{"formula": "CaWB3", "sg": "P21/m", "case": "(10-1) surface, ending in B over Ca", "xc": "r²SCAN", "work function Φ [eV]": 3.25}
{"formula": "cubic SrVO₃", "sg": "Pm-3m", "case": "(1 0 0) surface plane, top layer SrO, then VO₂", "xc": "r²SCAN", "work function Φ [eV]": 1.83}
{"formula": "Mg9Si5", "sg": "P63/m", "case": "(0001) surface, ending in Si over Mg3Si", "xc": "r²SCAN", "work function Φ [eV]": 3.55}
{"formula": "L12 Mn₃Ir", "sg": "Pm-3m", "case": "(1 1 0) surface plane, top layer 2 Mn, then MnIr", "xc": "r²SCAN", "work function Φ [eV]": 3.78}
{"formula": "tetragonal LaNiSi", "sg": "I4₁md", "case": "(1 0 1) surface plane, top layer La, then Si", "xc": "r²SCAN", "work function Φ [eV]": 2.59}
{"formula": "orthorhombic Zr₂Ga₃", "sg": "Fdd2", "case": "(1 0 0) surface plane, top layer ZrGa, then Ga", "xc": "r²SCAN", "work function Φ [eV]": 3.87}
{"formula": "C15 YbRh₂", "case": "(1 0 0) surface plane, top layer a half layer of Rh, then Yb", "xc": "r²SCAN", "work function Φ [eV]": 3.75}
{"formula": "hexagonal Pt₂Sn₃", "sg": "P6₃/mmc", "case": "(10-11) surface plane, top layer 2 Sn, then Pt", "xc": "r²SCAN", "work function Φ [eV]": 4.51}